We ran PBEsol on HSE06 bands+SOC on AlSiCN (P3m1) (-1.6% uniaxial strain parallel to [11$\bar{2}$0]) (remark: doubtful) and found that its average hole mobility perpendicular to the stress at 300 K is 56.54 cm²/(V s).